## ZrCu3NiGa [R3m]
r2SCAN+rVV10 results
remark: doubtful: the cell and its end members may not have kept one structure
mixing energy relative to ZrNi4Ga and ZrCu4Ga in the F-43m structure: -45.20 meV/atom